[rev-vdW-DF2] the reaction Rh(acac)(cod)* → Rh(CH3C(O)CHC(CH2)O)(cod)* + H* on Rh(211) precovered with 5.6 Al per nm², 1.78 nm² cell, acac: acetylacetonate, cod: 1,5-cyclooctadiene (remark: this method missed its lab check on clean surfaces' barriers; the clean surface was searched harder than the layer): transition-state destabilization relative to the clean surface, both energies referenced to the gas (positive = less stable) = 0.44 eV
[rev-vdW-DF2] reaction Ru(Me-amd)2(CO)2* → Ru(CH3NC(CH3)NCH2)(Me-amd)(CO)2* + H* on Ru(10-15) precovered with 5.9 Al per nm², 1.69 nm² cell, Me-amd: N,N'-dimethylacetamidinate (remark: this method missed its lab check on clean surfaces' barriers; it binds differently on the clean surface): transition-state destabilization relative to the clean surface, both energies referenced to the gas (positive = less stable) = 1.52 eV
[optB88-vdW//rev-vdW-DF2] reaction Ir(Me-amd)(CO)2* → Ir(CO)2* + Me-amd* on Ir(111) precovered with 11.2 Al per nm², 1.61 nm² cell, Me-amd: N,N'-dimethylacetamidinate (remark: the same calculation in rev-vdW-DF2 missed its lab check on clean surfaces' barriers; the surface itself rearranges; the search may have missed a lower arrangement of the layer; it binds differently on the clean surface): transition-state destabilization relative to the clean surface, both energies referenced to the gas (positive = less stable) = -1.03 eV
[r²SCAN+rVV10//rev-vdW-DF2] reaction MoHCp(CO)3* + O* → MoH(CO)3* + cyclo[CH(O)CHCHCHCH]* on Mo(110) precovered with 11.4 O per nm², 1.75 nm² cell (remark: the same calculation in rev-vdW-DF2 missed its lab check on clean surfaces' barriers; the layer has a lower arrangement that the search missed; the barrier may be far too high, as the path may not begin at the reactant's lowest pose; only an estimate, as no saddle converged; the clean surface's cell may differ in width; the clean surface's value is doubtful): transition-state destabilization relative to the clean surface, both energies referenced to the gas (positive = less stable) = 4.12 eV
[RPBE//rev-vdW-DF2] reaction Ti(N(CH3)2)2Cl2* → Ti(N(CH3)2)Cl2* + N(CH3)2* on Al-terminated Al3Ti(110) precovered with 8.6 Cl per nm², 1.4 nm² cell (remark: the surface itself rearranges; the program warned about an electronic state; may include a further rebuilding of the surface; the layer is metastable; only an estimate, as no saddle converged; it binds differently on the clean surface): transition-state destabilization relative to the clean surface, both energies referenced to the gas (positive = less stable) = 2.98 eV
[r²SCAN+rVV10//rev-vdW-DF2] SiHI₂(a) → SiI₂(a) + H(a) on Si-terminated Mo₃Si(110) predosed to a coverage of 14.8 N atoms/nm², 1.35 nm² cell (remark: the same calculation in rev-vdW-DF2 missed its lab check on clean surfaces' barriers; the layer has a lower arrangement that the search missed; the surface itself rearranges; counts from the reactant's rearranged layer; the top may be too high, as its layer is in a higher form than the reactant's; may include a further rebuilding of the surface; the top lies below the separated reactants or products): transition-state destabilization relative to the clean surface, both energies referenced to the gas (positive = less stable) = 0.82 eV
[rev-vdW-DF2] SiH₂N(CH₃)₂–H bond-breaking step SiH₃N(CH₃)₂* → SiH₂N(CH₃)₂* + H* on Si-terminated CoSi₂(111) with 1.8 PF₃ nm⁻² preadsorbed, 1.12 nm² cell (remark: this method missed its lab check on clean surfaces' barriers; the clean surface was searched harder than the layer; the clean surface's value is doubtful): transition-state destabilization relative to the clean surface, both energies referenced to the gas (positive = less stable) = 0.16 eV
[r²SCAN+rVV10//rev-vdW-DF2] decomposition of Al(C₂H₅)₃* to Al(C₂H₅)₂* + C₂H₅* on amidinate-covered Al/Ni-terminated NiAl(110) at 1.2 iPr-amd/nm², 1.64 nm² cell, iPr-amd: N,N'-diisopropylacetamidinate (remark: the same calculation in rev-vdW-DF2 missed its lab check on clean surfaces' barriers; an earlier saddle may be higher; the clean surface's cell may differ in width): transition-state destabilization relative to the clean surface, both energies referenced to the gas (positive = less stable) = 0.49 eV
[RPBE//rev-vdW-DF2] H elimination from adsorbed SiH₂I₂ to adsorbed SiHI₂ on Si-terminated IrSi(011) (lattice axes b < a < c) carrying 5.1 F/nm², 1.57 nm² cell (remark: the saddle is mainly another motion than the bond's breaking; the clean surface's value is doubtful): transition-state destabilization relative to the clean surface, both energies referenced to the gas (positive = less stable) = 0.34 eV
[rev-vdW-DF2] SiH₃–H bond-breaking step SiH₄* → SiH₃* + H* on Si-terminated TaSi₂(10-12) with 7.9 CH₃O nm⁻² preadsorbed, 1.53 nm² cell (remark: this method missed its lab check on clean surfaces' barriers; the layer has a lower arrangement that the search missed; the surface itself rearranges; counts from the reactant's rearranged layer; the top may be too high, as its layer is in a higher form than the reactant's; the search may have missed a lower arrangement of the layer; may include a further rebuilding of the surface; it binds differently on the clean surface): transition-state destabilization relative to the clean surface, both energies referenced to the gas (positive = less stable) = 0.82 eV
[rev-vdW-DF2] reaction SiH₃CH₃* → CH₃* + SiH₃* on Si-terminated C54-TiSi₂(111) precovered with 3.7 N(CH₃)₂ per nm², 1.36 nm² cell (remark: this method missed its lab check on clean surfaces' barriers; the layer rearranges into a higher form than its reference, and a lower one may exist; it binds differently on the clean surface): transition-state destabilization relative to the clean surface, both energies referenced to the gas (positive = less stable) = 1.23 eV
[RPBE//rev-vdW-DF2] the reaction NbF5* → NbF4* + F* on Si-terminated NbSi2(10-12) precovered with 6.5 CH3 per nm², 1.53 nm² cell (remark: the surface itself rearranges; the layer rearranges into a higher form than its reference, and a lower one may exist; may include a further rebuilding of the surface; only an estimate, as no saddle converged; it binds differently on the clean surface): transition-state destabilization relative to the clean surface, both energies referenced to the gas (positive = less stable) = 1.82 eV
[rev-vdW-DF2] the reaction Ni(CO)* → Ni* + CO* on Si-terminated NiSi2(111) precovered with 15.6 Ni per nm², 1.15 nm² cell (remark: this method missed its lab check on clean surfaces' barriers; the clean surface's value is doubtful): transition-state destabilization relative to the clean surface, both energies referenced to the gas (positive = less stable) = 0.08 eV
[RPBE//rev-vdW-DF2] reaction Co(tmeda)Cl2* → Co(CH3N(CH2)CH2CH2N(CH3)CH3)Cl2* + H* on Co/Si-terminated CoSi(100) precovered with 5.1 CH3 per nm², 1.56 nm² cell, tmeda: tetramethylethylenediamine (remark: the barrier may be too low, as DFT didn't follow the whole path; the clean surface was searched harder than the layer; it binds differently on the clean surface): transition-state destabilization relative to the clean surface, both energies referenced to the gas (positive = less stable) = 2.09 eV
[rev-vdW-DF2] reaction AlI* → Al* + I* on Al-terminated Al3Ta(110) precovered with 17.2 Al per nm², 1.4 nm² cell (remark: this method missed its lab check on clean surfaces' barriers; the surface itself rearranges; the clean surface's value is doubtful): transition-state destabilization relative to the clean surface, both energies referenced to the gas (positive = less stable) = 0.22 eV
[RPBE//rev-vdW-DF2] reaction Mo((CH3)3CN)2(N(CH3)2)2* → Mo((CH3)3CN)(N(CH3)2)2* + (CH3)3CN* on Si-terminated tetragonal MoSi2(112) precovered with 4.8 Cl per nm², 1.65 nm² cell (remark: the surface itself rearranges; the layer rearranges into a higher form than its reference, and a lower one may exist; the clean surface was searched harder than the layer; only an estimate, as no saddle converged; it binds differently on the clean surface; the clean surface's value is doubtful): transition-state destabilization relative to the clean surface, both energies referenced to the gas (positive = less stable) = 4.12 eV
[optB88-vdW//rev-vdW-DF2] reaction Ni(dmap)2* → Ni(CH3N(CH3)CHCH(CH3)O)(dmap)* + H* on Ni/Si-terminated NiSi(111) precovered with 1.3 dmap per nm², 1.54 nm² cell, dmap: 1-dimethylamino-2-propoxide (remark: the same calculation in rev-vdW-DF2 missed its lab check on clean surfaces' barriers; the clean surface was searched harder than the layer; further bonds break past the saddle): transition-state destabilization relative to the clean surface, both energies referenced to the gas (positive = less stable) = -0.29 eV